Computed values

* Mo(PF3)4 adsorbed on Si-terminated Mo3Si(110): rev-vdW-DF2 d(Mo_ads–Si_surf), shortest 2.73 Å, d_min(Mo_ads-Mo_surf) 2.97 Å, longest Mo–P bond in the adsorbed species 2.36 Å, longest F–P bond in the adsorbed species 1.59 Å